Calculated properties

With r2SCAN-D4//ωB97X-D3(BJ), we obtain for the gas-phase ligand exchange Cu(dmap)2 + AlH3 → CuH(dmap) + AlH2(dmap) (dmap: 1-dimethylamino-2-propoxide) (remark: not checked against measurements; the saddle lies below the separated products) an activation enthalpy at 298 K relative to the separated reactants on the doublet surface of -180.1 kJ/mol.
Calculations on an inhibitor layer of isopropanol (bound by iPrOH → C3H7O* + H*, opening a bond of the surface) on a-Si<sub>3</sub>N<sub>4</sub> slab terminated by NH<sub>2</sub> (4.3 nm⁻²) and NH (4.3 nm⁻²) (1.16 nm² supercell, coverage of 0.9 molecules/nm²) with r2SCAN+rVV10 (remark: one patch of a glass that a learned potential made; sensitive to the site; the slab has a lower form; this layer may not form) yield an energy of the highest occupied electronic state of the slab with respect to the vacuum level of -4.34 eV and an E<sub>LUMO</sub> of the slab relative to E<sub>vac</sub> of -0.68 eV.
Calculations on B2 LuAu (Pm-3m, cubic) (at the r2SCAN equilibrium geometry) with PBEsol + Boltzmann transport with a constant mean free path (remark: not checked against measurements) yield a three-axis-averaged transverse orbital Δρ/ρ(0) at Bℓ = 100 T nm (ℓ the mean free path) of 0.85 %, a three-axis-averaged transverse orbital Δρ/ρ(0) at Bℓ = 1000 T nm (ℓ the mean free path) of 22 %, a longitudinal orbital MR ratio [ρ(B) − ρ(0)]/ρ(0) at Bℓ = 100 T nm, three-axis mean of 0.31 % and a longitudinal orbital MR ratio [ρ(B) − ρ(0)]/ρ(0) at Bℓ = 1000 T nm, three-axis mean of 7.8 %.
With r2SCAN+rVV10, we obtain for a pseudomorphic Rh film on Re(0001) a misfit strain ε<sub>m</sub> of the film, referenced to its own fcc (111) (tensile positive) of 2.7 %.
With CCSD(T)//ωB97X-D3(BJ), we obtain for the gas-phase dissociative ionization e⁻ + Te(NH2)(NEtMe) → Te(NEtMe) + NH2⁺ + 2 e⁻ (remark: not checked against measurements) a minimum energy thermochemically required for the reaction at 0 K of 13.35 eV.
Calculations on solid Zr(C4H9Se)2(C5H5)2 (C4H9Se has SMILES CC(C)(C)[Se-]) (crystal type: molecular, space group: P41212, formula units per primitive cell: 4) with r2SCAN+rVV10//rev-vdW-DF2 (remark: the same calculation in rev-vdW-DF2 missed its lab check on differences between like compounds) yield a static energy of sublimation ΔE<sub>sub</sub>, phonons and molecular vibrations excluded of 143.6 kJ/mol and a solid-to-gas enthalpy change at 298 K of 138.0 kJ/mol.
Calculations on the aqueous cleavage of the Si-As bond of Si(OH)3-AsH2 (a cluster model of arsenic-doped silicon) by water (pure water, 3 explicit water molecules added, via the associative pathway) with ωB97M-V/C-PCM//B3LYP-D4 (remark: this method missed its lab check; in ωB97M-V/SMD it lies below a neighboring minimum, so is no barrier from that side) yield a ΔG of TS1 for Si-O bond formation at 25 °C with respect to the separate reactants of 56.9 kJ/mol and a G<sub>rel</sub> of the 3rd TS (2 H transfers, T = 25 °C, separated reactants as reference) of 61.2 kJ/mol.
With HSE06 on r2SCAN+rVV10 geometries, we obtain for a 5-layer stack of WS2 in AbA BcB CbC BaB AbA stacking (sites lettered from the bottom, anions in capitals) (remark: not checked against measurements) a computed energy gap of 1.66 eV.
With HSE06 on r2SCAN geometries, we obtain for an O atom (of a hydroxyl; neighbours Ga at 1.97 Å (which has 4 O), In at 2.23 Å (5 O), In at 2.58 Å (6 O); H at 0.993 Å; 0.99 Å from the defect) at interstitial H (charge -1; as a hydroxyl; nearest metals Ga at 2.3 Å, Ga at 2.5 Å, In at 2.7 Å, In at 2.9 Å and Ga at 2.9 Å) in amorphous InGaZnO<sub>4</sub> quenched at 3 K/ps (remark: such values missed their lab check; a learned potential made the glass; it may ionize in a larger cell; metals trap two of the electrons, and in HSE06 such forms are almost never as stable as charge +1; includes a lasting rearrangement of the glass) a ¹⁷O NMR quadrupolar coupling parameter C_Q of 4.67 MHz and an electric field gradient asymmetry parameter of 0.63.
Calculations on the Zn + Br system (two neutral atoms in free space) (lowest-energy state found, zero impact parameter, as a function of c.m. collision energy) with scalar-relativistic r2SCAN (remark: not checked against measurements) yield a r<sub>min</sub> at 1000 eV of 0.588 angstrom and a r<sub>min</sub> at 3000 eV of 0.4091 angstrom.
Calculations on a shorted metal/Ga<sub>0.67</sub>Sc<sub>0.33</sub>N/metal structure ((0001)-oriented wurtzite film, Ti(0001) electrodes) (8 cation planes thick, ordered alloy with zigzag chains of the rarer cation, hcp Ti strained to fit the film, single domain, at the interface that the polarization points toward) with r2SCAN+rVV10 (remark: not checked against measurements; an electrode reconstructed; an interface reacted; the film reconstructed here) yield a N<sub>contacts</sub>/A for Sc(film)–Ti(electrode) of 24.7 per nm², a min. contact length (film Sc to electrode Ti) of 2.89 angstrom and an average Sc(film)–Ti(electrode) contact distance of 3.17 angstrom.
With B2GP-PLYP-D3(BJ)//ωB97X-D3(BJ), we obtain for the gas-phase EI fragmentation pathway SiI<sub>3</sub> + e⁻ → SiI<sub>2</sub> + I⁺ + 2e⁻ (remark: not checked against measurements) a minimum energy thermochemically required for the reaction at 0 K of 11.89 eV.